Computed values

Formula & Symmetry & Case & Theory & Remark & Result & experiment \\
\hline
carbon (C) & R-3m, #166 & ε = +1% along [0001], all other strain components zero & HSE12s & - & theoretical VBM–CBM gap 0.00 eV & unstrained C (phase not stated): band gap 5.47 eV (300 K) \\
SrLaRu2Ge2 & P4mm, #99 & - & MACE-MPA-0 (machine-learned potential) & - & C44 26.54 GPa; ν_VRH 0.223; speed of sound (longitudinal, polycrystalline) 3.823 km s⁻¹; polycrystalline shear wave velocity 2.282 km s⁻¹; θD from elastic constants 264.6 K & - \\
CaPbTe2 & P4/mmm, #123 & - & PBEsol & doubtful & total (electronic + ionic) dielectric constant 52.0 & - \\
SrMgAl3 & I-4m2, #119 & - & HISS & - & theoretical VBM–CBM gap 0.00 eV & - \\
Ta3NbW2Ru2 & Pmm2, #25 & - & MS-B86bl & doubtful: it includes the strain energy of another functional's geometry & E_f -0.27 eV atom⁻¹ & - \\
Ta3V3N10 & Amm2 & +0.5% biaxial strain in the (001) plane & PBEsol & - & V/N 11.7 Å^3/atom & - \\
Co4Zn & I4/m, #87 & parallel spin configuration & PBEsol & - & V/N 10.8 Å^3/atom & - \\
In2B2N3As & Imm2 & - & r²SCAN & - & E_f 0.05 eV atom⁻¹ & - \\